DFT results

MACE-MPA-0 (machine-learned potential) run on Co3Pd3Sn2 (R3m) finished: enthalpy of formation = -0.09 eV/atom